Simulation summary

1. MoO₂Br₂* dissociation to MoOBr₂* + O* on H/Mo(110) with 5.3 H atoms/nm², 1.12 nm² cell: rev-vdW-DF2 (remark: the barrier may be too high, as the path starts above the reactants' lowest state) dTS(Mo-O), breaking bond 2.32 Å, transition-state imaginary-mode wavenumber with immobile slab atoms, sign dropped 62 1/cm, Q_ads^TS (Bader, net) -2.12 e, change in forward activation energy on including zero-point energy -0.02 eV